Mn12Ge5 [R32], (01-12) surface by RPBE → energy of hydrogen adsorption with the revised Perdew–Burke–Ernzerhof (RPBE) functional -0.63 eV, RPBE Ead(OH) -0.86 eV, ΔE_H* − ΔE_OH* from RPBE 0.23 eV
CdAg₂GeTe₄ (110) [I4̄, no. 82] by RPBE (remark: relaxed again to a volume 10% larger than its try's) → energy of hydrogen adsorption with the revised Perdew–Burke–Ernzerhof (RPBE) functional 0.60 eV
Co₂ZrSi₂ (001) [I4/mmm, no. 139] by RPBE → energy of hydrogen adsorption with the revised Perdew–Burke–Ernzerhof (RPBE) functional -0.42 eV
Ti₃ZnN₂ (101̄0) [P6₃/mmc, no. 194] by RPBE → energy of hydrogen adsorption with the revised Perdew–Burke–Ernzerhof (RPBE) functional -0.83 eV, energy of nitrogen adsorption with the revised Perdew–Burke–Ernzerhof (RPBE) functional -1.62 eV, RPBE adsorption energy difference E_ads(H) − E_ads(N) 0.78 eV
W7Mo [Im-3m], (110) surface by RPBE → energy of hydrogen adsorption with the revised Perdew–Burke–Ernzerhof (RPBE) functional -0.61 eV, energy of nitrogen adsorption with the revised Perdew–Burke–Ernzerhof (RPBE) functional -1.67 eV, RPBE adsorption energy difference E_ads(H) − E_ads(N) 1.06 eV
Pd4B [C2/c], (100) surface by RPBE → energy of hydrogen adsorption with the revised Perdew–Burke–Ernzerhof (RPBE) functional -0.35 eV
MgAg₂GeTe₄ (110) [I4̄, no. 82] by RPBE → energy of hydrogen adsorption with the revised Perdew–Burke–Ernzerhof (RPBE) functional 0.43 eV
AlCuTi (100) [Amm2, no. 38] by RPBE → energy of hydrogen adsorption with the revised Perdew–Burke–Ernzerhof (RPBE) functional -0.49 eV
Al₂Zr₅C₃ (0001) [R3̄m, no. 166] by RPBE → energy of hydrogen adsorption with the revised Perdew–Burke–Ernzerhof (RPBE) functional -1.29 eV
Ca2Mg2Zn15 [R-3m], (0001) surface by RPBE (remark: relaxed again to a volume 9% larger than its try's) → energy of hydrogen adsorption with the revised Perdew–Burke–Ernzerhof (RPBE) functional -0.04 eV
Ga₅Au₃Ca₂ (101) [Ibam, no. 72] by RPBE → energy of hydrogen adsorption with the revised Perdew–Burke–Ernzerhof (RPBE) functional 0.21 eV, RPBE Ead(OH) -0.52 eV, ΔE_H* − ΔE_OH* from RPBE 0.73 eV
B2 PdMg (110) by RPBE → energy of hydrogen adsorption with the revised Perdew–Burke–Ernzerhof (RPBE) functional -0.224 eV, RPBE Ead(CO) -0.76 eV, ΔE_H* − ΔE_CO* from RPBE 0.53 eV